Calculated properties

gas-phase dissociation SiMe3(OEt)⁺ → SiMe2(OEt) + CH3⁺ / ωB97M-V//ωB97X-D3(BJ) (remark: not checked against measurements) / dissociation energy at 0 K: 4.66 eV
amorphous HfO2 with 6.7 OH/nm², dichlorobis(cyclopentadienyl)hafnium adsorbed on a full inhibitor layer of butanethiol (bound by BuSH + OH* → C4H9S* + H2O; 3.3 per nm²), less one molecule per cell,, 1.19 nm² cell, gas at 10 Pa / transition-state theory on r²SCAN+rVV10 (remark: not checked against measurements; one patch of a glass that a learned potential made; with estimated vibrations) / log10 of the equilibrium fractional coverage by the intact molecule, ignoring reactions (250 °C): -6.6
dried amorphous SiO2, with strained, exposed Si and 1.4 free OH per nm², C atom (in C2H5O; bonded to 2 H, O and C) of reacted Si(OEt)4 (split into C6H15O3Si (on O) and C2H5O (on Si)), coverage 0.69 per nm² / r²SCAN+rVV10 (remark: one small patch, and a learned potential made the glass; the surface is metastable, as it has a lower form; other products may be lower) / shortest bond length C-H: 1.09 Å / longest bond length C-H: 1.10 Å / bond length C-O: 1.43 Å / bond length C-C: 1.51 Å / height above the adsorbate-free surface's top heavy atom: 0.7 Å
one Pt atom on free-standing pristine monolayer 1H-MoTe2 / HSE06+rVV10 on r²SCAN+rVV10 geometries (remark: not checked against measurements) / barrier to pass through the sheet from its deepest site: 1.87 eV